* tetragonal Ca2Au2Zn intermetallic (P4/mbm), (100) surface plane, 11.0 Å thick: r2SCAN meta-GGA (remark: doubtful) density of states within about 0.2 eV of the Fermi energy 0.453 states/eV per atom
* ScGeTe3 (P21/m), sheet, 2 layers: HSE06 hybrid DFT E_vac − EF 5.52 eV
* moncheite (platinum ditelluride), substitutional Zn impurity at the Pt site (Zn_Pt), substituted fraction x = 1/9: SOGGA11 (remark: doubtful: it relaxed to a cell whose proportions differ from the given one's by over 8%) density of states within about 0.4 eV of the Fermi energy 0.420 states/eV per atom
* Cs4RhO4 (I4/m), (100) surface, 12.9 Å film: WC (remark: not the ground state) maximum local spin moment 1.521 Bohr magnetons
* triclinic BaV2P4O14 (P-1), substitutional Cd impurity at the vanadium site (Cd_V), substituted fraction x = 1/4: HSE12s calculated E_LUMO − E_HOMO 1.913 eV, total magnetization of the cell 5 Bohr magnetons, maximum local spin moment 1.646 Bohr magnetons
* triclinic CoNi2B (cobalt nickel boride) (P1): HSE06 hybrid DFT net magnetic moment μ 0.69 Bohr magnetons per atom
* 2H-TaS2 (P63/mmc), Bi substituting for Ta, 5.56% Bi: r²SCAN+D3(BJ) a-axis lattice constant 3.352 Å, c 12.12 Å, ⟨dNN⟩ (dopant site, 6-fold coordination) 2.690 Å, ΔV_atom/V_atom 2.287 %
* tetragonal Ag2CuTiS4 (silver copper titanium sulfide) (I-42m), substitutional vanadium impurity at the Ti site, substituted fraction x = 1/4: r2SCAN meta-GGA a-axis lattice constant 5.422 Å, c 11.43 Å, ⟨dNN⟩ (dopant site, 4-fold coordination) 2.180 Å, ΔV_atom/V_atom -0.721 %